- SiO2 on Si(001) (model 2), Si atom (bonded to 1 H at 1.50 Å, 2 O at 1.64 Å and 1 Si at 2.28 Å; bonded to the added H; 0.4 Å into the amorphous SiO2 from the interface) at interstitial H (charge 0; spin moment 1 μB; 0.1 Å into the Si from the interface) in a stack: r²SCAN ΔSCF on HSE06 geometries (remark: atoms' shifts narrowly missed their lab check; one small model of the interface; the mean of any spin-split line; the frozen core made Si's shifts 12% too large in test molecules; includes this model's interface dipole) core-level Si 2p binding-energy shift (relative to the mean line inside the Si without the defect) 1.92 eV